DFT results

[transition-state theory on RPBE//r2SCAN+rVV10] H-covered Ge(001)-2×1, reaction BCl3(g) + H* → BCl2* + HCl(g) (exchange with a surface group; the two bonds swap partners) at a surface Ge atom, 2.56 nm² cell (remark: not checked against measurements): log10(rate/s⁻¹) per free site from the gas at 1 Torr, 300 °C = -13.5, log10(rate/s⁻¹) per free site from the gas at 1 Torr, 400 °C = -11.2, log10(rate/s⁻¹) per free site from the gas at 1 Torr, 500 °C = -9.4
[transition-state theory on HSE06-D3(BJ)//r2SCAN+rVV10] amorphous InGaZnO4 with 6.9 OH per nm², reaction O-Zr(NMe2)3* + H2O → O-Zr(NMe2)2(OH)* + HNMe2 (co-reactant's ligand exchange; following O-H* + Zr(NMe2)4 → O-Zr(NMe2)3* + HNMe2; the grafted Zr is bonded to one O and one OH of the surface), 1.16 nm² cell (remark: r2SCAN+rVV10 missed its lab check on barriers; a higher saddle may lie on the way; a lower path may exist; one patch of a glass that a learned potential made): log10(rate/s⁻¹) per free site from the gas at 1 Torr, 200 °C = 4.8, log10(rate/s⁻¹) per free site from the gas at 1 Torr, 300 °C = 4.4, log10(rate/s⁻¹) per free site from the gas at 1 Torr, 400 °C = 4.1, log₁₀ of the first-order rate constant for reaction from the adsorbed state, in s⁻¹, at 100 °C = 2.9, log₁₀ of the first-order rate constant for reaction from the adsorbed state, in s⁻¹, at 200 °C = 5.0, log₁₀ of the first-order rate constant for reaction from the adsorbed state, in s⁻¹, at 300 °C = 6.4
[transition-state theory on r2SCAN+rVV10] H-covered (0001) surface of the 4H polytype of SiC, with bilayer steps, reaction H(g) + H* → H2(g) (abstraction by a radical) at a surface C atom at a step's edge, lateral cell area of 2.62 nm² (remark: this method missed its lab check on barriers): log10(rate/s⁻¹) per free site from the gas at 1 Torr, 1100 °C = 5.2, log10(rate/s⁻¹) per free site from the gas at 1 Torr, 1350 °C = 5.3, log10(rate/s⁻¹) per free site from the gas at 1 Torr, 1600 °C = 5.3
[transition-state theory on HSE06-D3(BJ)//r2SCAN+rVV10] 2×1-reconstructed clean Si(001), reaction GeH4(g) → GeH3* + H* (dissociative adsorption) at the two atoms of one dimer (bare Ge and bare Ge), lateral cell area of 2.36 nm² (remark: r2SCAN+rVV10 missed its lab check on barriers): log10(rate/s⁻¹) per free site from the gas at 1 Torr, 400 °C = 1.7, log10(rate/s⁻¹) per free site from the gas at 1 Torr, 600 °C = 2.1, log10(rate/s⁻¹) per free site from the gas at 1 Torr, 800 °C = 2.4, log10(rate/s⁻¹) per free site from the gas at 1 Torr, 1000 °C = 2.6, log₁₀ of the first-order rate constant for reaction from the adsorbed state, in s⁻¹, at 400 °C = 7.4, log₁₀ of the first-order rate constant for reaction from the adsorbed state, in s⁻¹, at 600 °C = 8.6
[transition-state theory on rev-vdW-DF2//r2SCAN+rVV10] amorphous SiO2 (4.1 OH/nm²), etch step (*O)2SiF(OH) + HCl(g) → (*O)SiClF(OH) + *OH (HCl breaking the Si-O back bond), initial Si site coordination: 1 F at 1.59 Å + 3 O at 1.59/1.61/1.63 Å, A_cell = 1.45 nm² (remark: r2SCAN+rVV10 missed its lab check on barriers; one patch of a glass that a learned potential made; one site of one small amorphous model; the reference surface relaxed to a lower form; the surface is metastable, as it has a lower form): log10(rate/s⁻¹) per free site, from the gas at 1 Torr and 25 °C = -14.9, log10(rate/s⁻¹) per free site, from the gas at 1 Torr and 250 °C = -7.6, log10(rate/s⁻¹) per free site, from the gas at 1 Torr and 600 °C = -3.7, log10 of the first-order rate constant in s⁻¹ for reaction of the adsorbed reactant at 25 °C = -12.2, log10 of the first-order rate constant in s⁻¹ for reaction of the adsorbed reactant at 250 °C = -1.7, log10 of the first-order rate constant in s⁻¹ for reaction of the adsorbed reactant at 600 °C = 3.8
[transition-state theory on r2SCAN+rVV10] 2×1-reconstructed clean Ge(001), reaction SiH2Cl2(g) → SiHCl2* + H* (dissociative adsorption; SiHCl2 goes to the Sn atom and H to the Ge atom) at neighbouring atoms of two dimers in one row (bare Ge and bare Sn), lateral cell area of 2.56 nm² (remark: this method missed its lab check on barriers): log10(rate/s⁻¹) per free site from the gas at 1 Torr, 300 °C = -0.5, log10(rate/s⁻¹) per free site from the gas at 1 Torr, 400 °C = -0.3, log10(rate/s⁻¹) per free site from the gas at 1 Torr, 500 °C = 0.0, log₁₀ of the first-order rate constant for reaction from the adsorbed state, in s⁻¹, at 300 °C = 7.2, log₁₀ of the first-order rate constant for reaction from the adsorbed state, in s⁻¹, at 400 °C = 7.9, log₁₀ of the first-order rate constant for reaction from the adsorbed state, in s⁻¹, at 500 °C = 8.3
[transition-state theory on RPBE//r2SCAN+rVV10] β-Si3N4(0001) with a mixed termination of 6.0 NH2 nm⁻² and 6.0 NH nm⁻², etch step (*N)2(*NH)Si(OH) + H2O(g) → (*N)2Si(OH)2···*NH2 (H2O adding across the Si-N back bond (to *NH), with a neighbouring group of the surface as the proton's relay), 1.50 nm² slab model (remark: r2SCAN+rVV10 missed its lab check on barriers): log10(r/s⁻¹) for barrier crossing per vacant site from the gas at 1 Torr and 25 °C = -36.7, log10(r/s⁻¹) for barrier crossing per vacant site from the gas at 1 Torr and 250 °C = -20.5, log10(r/s⁻¹) for barrier crossing per vacant site from the gas at 1 Torr and 600 °C = -11.8, base-10 logarithm of the first-order rate constant in s⁻¹ for reaction of the adsorbed reactant at 25 °C = -30.0, base-10 logarithm of the first-order rate constant in s⁻¹ for reaction of the adsorbed reactant at 250 °C = -12.5
[transition-state theory on ωB97M-V//r2SCAN+rVV10 with a CCSD(T) cluster correction] Si(111) whose top-layer Si atoms each carry one F, etch step (*Si)3SiF + CF2(g) → (*Si)2SiF-CF2-*Si (CF2 inserting into the Si-Si back bond), A = 1.15 nm² per surface cell (remark: r2SCAN+rVV10 missed its lab check on barriers): log10(rate/s⁻¹) per free site, from the gas at 1 Torr and 25 °C = -6.7, log10(rate/s⁻¹) per free site, from the gas at 1 Torr and 250 °C = -3.4, log10(rate/s⁻¹) per free site, from the gas at 1 Torr and 600 °C = -1.4, log10 of the first-order rate constant in s⁻¹ for reaction of the adsorbed reactant at 25 °C = 2.4
[transition-state theory on ωB97M-V//r2SCAN+rVV10] GaN (0001) face covered with adsorbed hydrogen, reaction NH3(g) + H* → NH2* + H2(g) (exchange with a surface group; the molecule's H atom bonds to the surface group's H atom, and the rest of the molecule stays on the surface) at a surface Ga atom, three out of four top-layer atoms carry H, 1.05 nm² simulation cell (remark: not checked against measurements): log10(rate/s⁻¹) per free site from the gas at 1 Torr, 700 °C = 4.9, log10(rate/s⁻¹) per free site from the gas at 1 Torr, 900 °C = 4.8, log10(rate/s⁻¹) per free site from the gas at 1 Torr, 1100 °C = 4.8, log₁₀ of the first-order rate constant for reaction from the adsorbed state, in s⁻¹, at 700 °C = 5.3, log₁₀ of the first-order rate constant for reaction from the adsorbed state, in s⁻¹, at 900 °C = 6.8, log₁₀ of the first-order rate constant for reaction from the adsorbed state, in s⁻¹, at 1100 °C = 7.9
[transition-state theory on r2SCAN+rVV10] AlN(0001) 2×2 (N adatoms, H-covered), reaction In(CH3)3(g) + H* → In(CH3)2* + CH4(g) (exchange with a surface group; the molecule's C atom bonds to the surface group's H atom, and the rest of the molecule stays on the surface) at a surface N adatom, lateral cell area of 1.00 nm² (remark: not checked against measurements; a higher saddle may lie on the way): log10(rate/s⁻¹) per free site from the gas at 1 Torr, 1100 °C = -0.8, log10(rate/s⁻¹) per free site from the gas at 1 Torr, 1350 °C = -0.5, log10(rate/s⁻¹) per free site from the gas at 1 Torr, 1600 °C = -0.3, log₁₀ of the first-order rate constant for reaction from the adsorbed state, in s⁻¹, at 1100 °C = 7.7, log₁₀ of the first-order rate constant for reaction from the adsorbed state, in s⁻¹, at 1350 °C = 8.5, log₁₀ of the first-order rate constant for reaction from the adsorbed state, in s⁻¹, at 1600 °C = 9.0
[transition-state theory on HSE06-D3(BJ)//r2SCAN+rVV10] adsorbate-free Si0.75Ge0.25(001)-(2×1) with its in-plane lattice constrained to that of Si (−1.0%), reaction Si2H6(g) → Si2H5* + H* (dissociative adsorption; Si2H5 goes to the Ge atom and H to the Si atom) at the two atoms of one dimer (bare Si and bare Ge), lateral cell area of 2.36 nm² (remark: r2SCAN+rVV10 missed its lab check on barriers; one random arrangement of the alloy): log10(rate/s⁻¹) per free site from the gas at 1 Torr, 400 °C = 4.2, log10(rate/s⁻¹) per free site from the gas at 1 Torr, 600 °C = 3.6, log10(rate/s⁻¹) per free site from the gas at 1 Torr, 800 °C = 3.2, log10(rate/s⁻¹) per free site from the gas at 1 Torr, 1000 °C = 2.9, log₁₀ of the first-order rate constant for reaction from the adsorbed state, in s⁻¹, at 400 °C = 9.1, log₁₀ of the first-order rate constant for reaction from the adsorbed state, in s⁻¹, at 600 °C = 9.7
[transition-state theory on r2SCAN+rVV10] fluorinated α-Al2O3(0001) with 15.3×10¹⁴ F/cm², ligand transfer F* + BCl3 → Cl* + BFCl2, which hands Cl to a top Al atom (originally bonded to 3 O and 3 F; already with 2 Cl in place of as many F), A = 1.37 nm² per surface cell (remark: this method missed its lab check on barriers; a lower path may exist; a surface atom is also pulled from its site): log10(rate/s⁻¹) per free site, from the gas at 1 Torr and 150 °C = -17.1, log10(rate/s⁻¹) per free site, from the gas at 1 Torr and 250 °C = -13.0, log10(rate/s⁻¹) per free site, from the gas at 1 Torr and 350 °C = -10.1, log10 of the first-order rate constant in s⁻¹ for reaction of the adsorbed reactant at 150 °C = -9.8, log10 of the first-order rate constant in s⁻¹ for reaction of the adsorbed reactant at 250 °C = -5.1, log10 of the first-order rate constant in s⁻¹ for reaction of the adsorbed reactant at 350 °C = -1.9
[transition-state theory on RPBE//r2SCAN+rVV10] (01-12) GaF3 at the fivefold site, ligand transfer F* + SiHCl(CH3)2 → Cl* + SiHF(CH3)2, which hands Cl to a top Ga atom (originally bonded to 5 F), A = 2.01 nm² per surface cell (remark: r2SCAN+rVV10 missed its lab check on barriers): log10(rate/s⁻¹) per free site, from the gas at 1 Torr and 250 °C = -5.6, log10(rate/s⁻¹) per free site, from the gas at 1 Torr and 350 °C = -4.7
[transition-state theory on rev-vdW-DF2//r2SCAN+rVV10] fluorinated monoclinic HfO2(-111), with 18.3 F per nm², ligand transfer F* + Hhfac → hfac* + HF, which hands hfac to a top Hf atom (originally bonded to 5 F and 3 O), 1.31 nm² cell (remark: r2SCAN+rVV10 missed its lab check on barriers; the barrier may be largely the molecule's release from another site; the starting site has a lower form; the surface is metastable, as it has a lower form): log10(rate/s⁻¹) per free site, from the gas at 1 Torr and 150 °C = -9.0, log10(rate/s⁻¹) per free site, from the gas at 1 Torr and 250 °C = -7.5, log10(rate/s⁻¹) per free site, from the gas at 1 Torr and 350 °C = -6.5, log10 of the first-order rate constant in s⁻¹ for reaction of the adsorbed reactant at 150 °C = -0.8, log10 of the first-order rate constant in s⁻¹ for reaction of the adsorbed reactant at 250 °C = 1.8, log10 of the first-order rate constant in s⁻¹ for reaction of the adsorbed reactant at 350 °C = 3.5
[transition-state theory on rev-vdW-DF2//r2SCAN+rVV10] bare tetragonal SrTiO3(001), SrO-ended, etch step CH3F(g) → CH3 (on 1 O) + F (on 2 Sr) (CH3F breaking its C-F bond), 1.21 nm² cell (remark: not checked against measurements): log10(rate/s⁻¹) per free site, from the gas at 1 Torr and 25 °C = -20.5, log10(rate/s⁻¹) per free site, from the gas at 1 Torr and 250 °C = -10.7, log10(rate/s⁻¹) per free site, from the gas at 1 Torr and 600 °C = -5.3, log10 of the first-order rate constant in s⁻¹ for reaction of the adsorbed reactant at 25 °C = -15.9, log10 of the first-order rate constant in s⁻¹ for reaction of the adsorbed reactant at 250 °C = -3.9, log10 of the first-order rate constant in s⁻¹ for reaction of the adsorbed reactant at 600 °C = 2.6
[transition-state theory on RPBE//r2SCAN+rVV10] otherwise clean InP(001)-2×4 with mixed dimers, reaction H2(g) + CH3* → H* + CH4(g) (exchange with a surface group; the molecule's H atom bonds to the surface group's C atom, and the rest of the molecule stays on the surface) at a surface In atom, a neighbouring P bears H, 2.77 nm² cell (remark: not checked against measurements): log10(rate/s⁻¹) per free site from the gas at 1 Torr, 400 °C = -10.4, log10(rate/s⁻¹) per free site from the gas at 1 Torr, 550 °C = -7.7, log10(rate/s⁻¹) per free site from the gas at 1 Torr, 700 °C = -5.9
[transition-state theory on HSE06-D3(BJ)//r2SCAN+rVV10] hydroxylated m-ZrO2(-111) (4.5 bridging OH nm⁻²), reaction (O)2Zr(C5H5)(NMe2)* + H2O → (O)2Zr(C5H5)(OH)* + HNMe2 (co-reactant's ligand exchange; following O-H* + ZrCp(NMe2)3 → O-Zr(C5H5)(NMe2)2* + HNMe2 and then O-H* + O-Zr(C5H5)(NMe2)2* → (O)2Zr(C5H5)(NMe2)* + HNMe2; the grafted Zr is bonded to three O of the surface), lateral cell area of 1.33 nm² (remark: r2SCAN+rVV10 missed its lab check on barriers): log10(rate/s⁻¹) per free site from the gas at 1 Torr, 300 °C = 4.7, log10(rate/s⁻¹) per free site from the gas at 1 Torr, 400 °C = 4.4, log₁₀ of the first-order rate constant for reaction from the adsorbed state, in s⁻¹, at 100 °C = 2.0, log₁₀ of the first-order rate constant for reaction from the adsorbed state, in s⁻¹, at 200 °C = 4.4, log₁₀ of the first-order rate constant for reaction from the adsorbed state, in s⁻¹, at 300 °C = 6.0, log₁₀ of the first-order rate constant for reaction from the adsorbed state, in s⁻¹, at 400 °C = 7.1